Computed values

crystal  symmetry  system  theory  result
Be2Hg2MgSe5  No. 119  -  DFT (r2SCAN)  CBM effective mass 0.13 m₀
CdHg3MgTe5  No. 160  -  DFT (LDA)  mean atomic volume 33.4 A^3/atom
Y2Se3  R-3  -  DFT (r2SCAN)  CBM effective mass 0.80 m₀
Bi2Sc2SeTe  No. 99  biaxial ε_∥ = +2%, (100) plane  r2SCAN+rVV10  mean atomic volume 26.4 A^3/atom